DFT results

With HSE06, we obtain for Y3AlN4 (space group R3m) a ΔH_f of -1.3 eV/atom.
With PBEsol, we obtain for BaAu3In (space group I4mm) a ΔH_f of -0.5 eV/atom.
Calculations on Cs2HfCl4Br2 (space group I4/mmm) with HSE06 yield a ΔH_f of -2.1 eV/atom.
With r²SCAN+D3(BJ), we obtain for Ag2CaCl4 (space group C2/m) a ΔH_f of -1.5 eV/atom.
With r²SCAN+rVV10, we obtain for HfPdAgCd (space group F-43m) a ΔH_f of -0.3 eV/atom.
Calculations on Ti6LiZn2Sn3 (space group C2/m) with SG4 yield a ΔH_f of -0.3 eV/atom.
Calculations on stannite Cu2CdSiTe4 (space group I-42m) with r²SCAN yield a ΔH_f of -0.2 eV/atom.
Calculations on YRhPtPd (space group Pmmm) with MACE-MPA-0 (machine-learned potential) yield a ΔH_f of -0.7 eV/atom.
With LDA, we obtain for BaTi2P2 (space group I4/mmm) a ΔH_f of -1.1 eV/atom.
Calculations on Ca3Hf2O7 (space group I4/mmm) with SevenNet-0 (machine-learned potential) yield a ΔH_f of -3.2 eV/atom.
With PBEsol, we obtain for Zr4Nb4Sn3Ge (space group Amm2) a ΔH_f of -0.5 eV/atom.
With PBEsol+D3(BJ), we obtain for CaZn4O5 (space group C2/m) (remark: doubtful: it includes the strain energy of another functional's geometry) a ΔH_f of -1.8 eV/atom.
Calculations on ordered ZrTe0.75Se0.25 (space group I4mm) with r²SCAN+D3(BJ) yield a ΔH_f of -1.1 eV/atom.
Calculations on ScIn2S4Br (space group C2/m) with PET-MAD-S 1.6 (machine-learned potential) yield a ΔH_f of -1.1 eV/atom.
Calculations on Ga5P2As2Sb (space group I-4m2) with PET-OMat-S (machine-learned potential) yield a ΔH_f of -0.3 eV/atom.
With PBEsol, we obtain for Ti2Ru3PtAl2 (space group I-4m2) a ΔH_f of -0.9 eV/atom.
With PET-OMAD-S (machine-learned potential), we obtain for VNbGe4 (space group C2/m) a ΔH_f of -0.3 eV/atom.
With r²SCAN+D3(BJ), we obtain for SnTi3S8 (space group C2/m) a ΔH_f of -1.3 eV/atom.
With PBEsol, we obtain for NbCrN (space group P4/nmm) a ΔH_f of -0.9 eV/atom.
With AM05, we obtain for Mg4SSe2Te (space group R3m) a ΔH_f of -1.1 eV/atom.
With PBEsol, we obtain for Zr2Cu3Si (space group R-3m) a ΔH_f of -0.4 eV/atom.
With vdW-DF2, we obtain for TaVGe (space group P4/nmm) (remark: doubtful: it includes the strain energy of another functional's geometry) a ΔH_f of -0.1 eV/atom.
With r²SCAN, we obtain for Ca2LaInN (space group P4/mmm) a ΔH_f of -0.9 eV/atom.
Calculations on NaTaF6 (space group Fm-3m) with PET-MAD-S 1.6 (machine-learned potential) yield a ΔH_f of -3.5 eV/atom.